Computed values

GaCd2CuSe4 (space group I-42m) / r²SCAN+rVV10 / electron band mass: 0.09 m_e
Y2ZrS5 (space group Cmcm) / r²SCAN+rVV10 / mean atoms-in-molecules (AIM) basin volume for Y: 14.6 Å3 / mean atoms-in-molecules (AIM) basin volume for Zr: 13.0 Å3 / mean atoms-in-molecules (AIM) basin volume for S: 33.3 Å3
KSi2O3N (space group P6322) / r²SCAN / number of 2p electrons per nitrogen atom in filled states: 4.7 / centre of gravity of the occupied N 2p states with respect to the top of the valence band: -1.83 eV
CdTl2F4 (space group I4/mmm) / HSE06 / calculated VBM–CBM gap: 4.8 eV
GaRh4Ni4 (space group I4/mmm) / r²SCAN / volume per atom: 12 Å³/atom
Co5Fe3 (space group Imm2) / r²SCAN / calculated VBM–CBM gap: 0.0 eV
C5H8N6O (space group P-1) / r²SCAN+rVV10 / bulk-to-shear modulus ratio: 1.78 / longitudinal wave velocity: 4.47 km s⁻¹ / transverse speed of sound: 2.53 km s⁻¹ / vm: 2.81 km s⁻¹ / Debye temperature (ΘD): 410 K / minimum lattice thermal conductivity: 1.3 W/m-K
CoMnAs2 (space group Pnnm) / r²SCAN / DOS at EF: 0.35 per eV per atom
VRuB (space group P-62m) / r²SCAN / relative change in magnetic moment per unit volumetric strain, (dM/M)/(dV/V): 4.01 / bulk modulus: 294 GPa
La2Cu2Zn (space group Cmmm) / r²SCAN / ħω_p: 3.96 eV / r.m.s. Fermi speed: 4.22 ×10⁵ m/s / figure of merit ρ0λ: 14.7 ×10⁻¹⁶ Ω m² / ωp,min: 3.49 eV / maximum plasma frequency: 4.49 eV / product of resistivity and electron mean free path along the most favourable axis: 11.5 ×10⁻¹⁶ Ω m²
Cu2CrO4 (space group Fd-3m) / r²SCAN+U / ΔHf: -1.2 eV per atom
Cs2SeI (space group I4/mmm) / r²SCAN+rVV10 / mean atoms-in-molecules (AIM) basin volume for Cs: 39.1 Å3 / mean atoms-in-molecules (AIM) basin volume for Se: 42.7 Å3 / mean atoms-in-molecules (AIM) basin volume for I: 51.1 Å3
MgZn6Ga6 (space group Immm) / r²SCAN / mean atoms-in-molecules (AIM) basin volume for Mg: 7.6 Å3 / mean atoms-in-molecules (AIM) basin volume for Zn: 14.9 Å3 / mean atoms-in-molecules (AIM) basin volume for Ga: 19.7 Å3
Re6CsS8Br3 (space group P21/c) / r²SCAN / number of 5p electrons per cesium atom in filled states: 6.0 / centre of gravity of the occupied Cs 5p states with respect to the top of the valence band: -7.83 eV / number of 5d electrons per rhenium atom in filled states: 5.5 / centre of gravity of the occupied Re 5d states with respect to the top of the valence band: -3.14 eV / number of 3p electrons per sulfur atom in filled states: 4.4 / centre of gravity of the occupied S 3p states with respect to the top of the valence band: -3.21 eV
Ca5MgAg6 (space group Immm) / r²SCAN / volume per atom: 24 Å³/atom
scandium trialuminide (ScAl3) (space group I4/mmm) / r²SCAN / Sc-3d N(EF) per eV per Sc atom: 0.76 / Al-3p N(EF) per eV per Al atom: 0.23
Mn23FeO32 (space group P-1) / r²SCAN+U shifted to the HSE06 gap / static index of refraction (electronic only): 2.18 / optical permittivity ε_opt: 4.74 / 589 nm refractive index: 2.30 / optical anisotropy Δn in the long-wavelength limit: 0.325 / birefringence at a wavelength of 589 nm: 0.373 / photon energy at which the direct absorption coefficient reaches 1 μm⁻¹: 2.65 eV
Y3Cu2Si3 (space group Cmcm) / r²SCAN / color coordinate L*: 73 / color coordinate a*: 1 / b* (CIELAB color): 6 / C* (CIELAB color): 6
LaFe4Si (space group Cmmm) / r²SCAN / volume per atom: 16 Å³/atom
GaZn4Ca2Ge3 (space group P-4m2) / r²SCAN / ΔHf: -0.4 eV per atom
CoCuLa2O6 (space group P21/c) / r²SCAN+U / net magnetic moment μ: 0.2 μB/atom
ZrHf2Mg (space group P4/mmm) / r²SCAN / number of 5d electrons per hafnium atom in filled states: 3.2 / band center ε_5d − EF of occupied Hf states: -1.43 eV / number of 4d electrons per zirconium atom in filled states: 3.1 / band center ε_4d − EF of occupied Zr states: -1.64 eV
KCO (space group I4/mmm) / r²SCAN / Vzz(K): 0.88 ×10²¹ V/m² / asymmetry parameter of the electric field gradient at K: 0.00 / absolute value of eQV_zz/h at the potassium nucleus: 1.28 MHz / frequency of the uppermost K NQR line: 0.640 MHz / Vzz(C): 0.70 ×10²¹ V/m² / asymmetry parameter of the electric field gradient at C: 0.00
Ag3Co(NH3)2(CN)6 (space group C2/c) / r²SCAN+rVV10 / DOS effective mass md* of the conduction band: 2.8 m_e / effective density of states at the conduction band edge at room temperature: 1.2e+20 cm^-3 / CB1–CB2 separation: 0.09 eV / hole effective mass: 4.1 m_e / valence-band density-of-states effective mass: 4.8 m_e / valence band effective density of states Nv at room temperature: 2.6e+20 cm^-3
CuLa2RbSe3S (space group Cmcm) / r²SCAN+rVV10 shifted to the HSE06 gap / refractive index for 589 nm light polarised parallel to the a-axis: 2.67 / real part of the refractive index for E ∥ b at 589 nm: 2.56 / refractive index nc at 589 nm: 2.71
MoAmBa2O6 (space group C2/m) / r²SCAN+U / Ba-5d N(EF) per eV per Ba atom: 0.002 / Am-6d N(EF) per eV per Am atom: 0.007 / Am-5f N(EF) per eV per Am atom: 0.23 / Mo-4d N(EF) per eV per Mo atom: 0.029 / O-2p N(EF) per eV per O atom: 0.009
BeZnSe2 (space group Pmn21) / r²SCAN / E above hull: 33 meV per atom / E_coh: 3.44 eV per atom / volumetric mass density: 4.85 g cm⁻³
ZnRb2SbH (space group P21/m) / r²SCAN+rVV10 / E above hull: 26 meV per atom / E_coh: 2.12 eV per atom / volumetric mass density: 3.80 g cm⁻³ / formation energy E_f calculated with spin–orbit coupling (SOC): -0.430 eV per atom
C10H22Cl4N2Pd (space group P21/c) / r²SCAN+rVV10 shifted to the HSE06 gap / refractive index (589 nm, 44° from c): 1.73 / real part of the refractive index for E ∥ b at 589 nm: 1.74 / 589 nm refractive index along an indicatrix axis inclined at 45° to a: 1.76
Fe2C2N3H3F5 (space group C2/c) / r²SCAN / bulk-to-shear modulus ratio: 2.29 / longitudinal wave velocity: 5.79 km s⁻¹ / transverse speed of sound: 3.04 km s⁻¹ / vm: 3.40 km s⁻¹ / Debye temperature (ΘD): 459 K / minimum lattice thermal conductivity: 1.4 W/m-K
Pt7Ni2 (space group P-31m) / r²SCAN / Ni-3d N(EF) per eV per Ni atom: 0.27 / Pt-5d N(EF) per eV per Pt atom: 0.68
Cs2Cu3TiF12 (space group P21/c) / r²SCAN / 44 component of the elastic stiffness tensor in Voigt notation: 18.0 GPa / 55 component of the elastic stiffness tensor in Voigt notation: 20.0 GPa / 66 component of the elastic stiffness tensor in Voigt notation: 20.2 GPa / 15 component of the elastic stiffness tensor in Voigt notation: -3.1 GPa / 25 component of the elastic stiffness tensor in Voigt notation: -7.4 GPa / 35 component of the elastic stiffness tensor in Voigt notation: -9.1 GPa